Simulation summary

- trigonal Cs3LiMg2Br8 (space group P-3m1, #164): r2SCAN+rVV10 volume 35.2 Å³/atom
- trigonal NiPdNpO6 (space group P-31c, #163): r2SCAN+U volume 11.6 Å³/atom
- Ba2PdAu (space group P4/mmm): DFT-r2SCAN volume 30.2 Å³/atom
- tetragonal Ca4As2N (space group I4/mmm, #139): DFT-r2SCAN volume 23.3 Å³/atom
- monoclinic RhAs4 (space group P21/c, #14): DFT-r2SCAN volume 19.1 Å³/atom
- hexagonal Ta4AlSiC2 (space group P-6m2, #187): DFT-r2SCAN volume 14.0 Å³/atom
- CaNi4SbAs2 (space group P4/mmm): DFT-r2SCAN volume 16.2 Å³/atom
- cubic ordered Ba0.5Sr0.25Ca0.25 (space group F-43m, #216): DFT-r2SCAN volume 56.0 Å³/atom
- monoclinic Mg2In6Ga (space group C2/m, #12): DFT-r2SCAN volume 23.7 Å³/atom
- tetragonal Sr2Au3ZnAl4 (space group P-4m2, #115): DFT-r2SCAN volume 21.0 Å³/atom
- rhombohedral Pa3UO8 (space group R-3m, #166): DFT-r2SCAN volume 13.6 Å³/atom
- triclinic Sr3LaMn2W2O12 (space group P1, #1): r2SCAN+U volume 13.1 Å³/atom
- Ti5Ni2Zn4 (space group Pbam): DFT-r2SCAN volume 14.5 Å³/atom
- Cs2KCu2Cl6 (space group C2/m): r2SCAN+rVV10 volume 31.1 Å³/atom
- monoclinic BaCuPuO5 (space group C2/c, #15): DFT-r2SCAN volume 15.7 Å³/atom
- orthorhombic Rb2GaNpS5 (space group Cmc21, #36): r2SCAN+rVV10 volume 28.4 Å³/atom